First-principles data

crystal; space group; system; method; remark; εzz (z normal to the (0001) plane) [%]
rhombohedral In₃GaAl₃P₇; R3m; -2% equibiaxial strain in (0001); HSE06; -; 1.088
hexagonal Ni₂Ge; P6̄2m; +1% equibiaxial strain in (0001); r2SCAN; -; -1.557
trigonal TiNbNi₂Zn₂; P3̄m1; +0.75% equibiaxial strain in (0001); r2SCAN; -; -0.437
trigonal Ga₄P₂AsSb; P3m1; -1.5% equibiaxial strain in (0001); r2SCAN; -; 0.503
AlB2-type CrB₂; -; +1% equibiaxial strain in (0001); PBEsol; -; -2.082
rhombohedral In₆AlP₅Sb₂; R3m; +2.4% equibiaxial strain in (0001); r2SCAN; -; -1.299
hexagonal TaWMo₂Se₈; P6̄m2; +1.5% equibiaxial strain in (0001); r²SCAN+rVV10; -; -0.614
hexagonal SiP₂O₇; P6₃/m; -1% equibiaxial strain in (0001); PBEsol; -; 0.288
trigonal Hf₃Br₂Cl₄; P3m1; -0.75% equibiaxial strain in (0001); HSE06+D3; -; 0.308
hexagonal Hf₄AuGeC₂; P6̄m2; +3% equibiaxial strain in (0001); r2SCAN; -; -2.209
rhombohedral GeSb₂S₄; R3m; +0.8% equibiaxial strain in (0001); rev-vdW-DF2; -; -0.861
rhombohedral K₂MnGeF₆; R3̄; -2% equibiaxial strain in (0001); HSE06; -; 2.510
trigonal Ni₂Cu; P3̄m1; -1.5% equibiaxial strain in (0001); PBEsol; -; 0.952
rhombohedral Ge₇S₂SeTe₄; R3m; -0.8% equibiaxial strain in (0001); r2SCAN; -; 1.244
trigonal Ge₃Cl₂Br₄; P3̄m1; +1.2% equibiaxial strain in (0001); r²SCAN+rVV10; -; -1.127
InSb4Te7; P-3m1; -0.8% biaxial strain in the (0001) plane; r²SCAN+D3(BJ); -; 0.863
trigonal HfNbPtS₆; P3m1; -4.5% equibiaxial strain in (0001); r²SCAN+D3(BJ); -; 3.132
LaRu2FeO6; R3; +2.4% biaxial strain in the (0001) plane; r2SCAN; -; -3.575
rhombohedral Mn₃GaVSe₈; R3m; -1% equibiaxial strain in (0001); PBEsol; doubtful; 0.488
MgLa2GeO6; R-3; -3% biaxial strain in the (0001) plane; HSE06; -; 1.900
rhombohedral In₃Ga₄P₆As; R3m; +2% equibiaxial strain in (0001); HSE06; -; -1.020
trigonal ordered CrS₁.₅Se₀.₅; P3m1; +1% equibiaxial strain in (0001); r²SCAN+D3(BJ); -; -0.769
rhombohedral Ga₃AlAs₃Sb; R3m; -2.4% equibiaxial strain in (0001); HSE06; -; 1.208
trigonal CrMoCN; P3m1; -2% equibiaxial strain in (0001); PBEsol; -; 1.010
C40 TaSi2; P6422; -0.75% biaxial strain in the (0001) plane; r2SCAN; -; 0.266
rhombohedral In₅GaAlP₇; R3m; +2.4% equibiaxial strain in (0001); r2SCAN; -; -1.267
rhombohedral Ir₂AgCu₃Al₂; R3m; -1% equibiaxial strain in (0001); r2SCAN; -; 0.654
trigonal In₅GaSb₅As; P3m1; +0.75% equibiaxial strain in (0001); r2SCAN; -; -0.411
rhombohedral Tl₄MnSnF₁₂; R3̄m; +1% equibiaxial strain in (0001); r2SCAN; -; -1.167
hexagonal La2O2S; P-3m1; +1.5% biaxial strain in the (0001) plane; r2SCAN; -; -1.282
trigonal ZrPt₄S₇Se₃; P3m1; -0.8% equibiaxial strain in (0001); r²SCAN+rVV10; -; 1.377
trigonal Ga₂InPAs₂; P3m1; -3% equibiaxial strain in (0001); HSE06; -; 1.343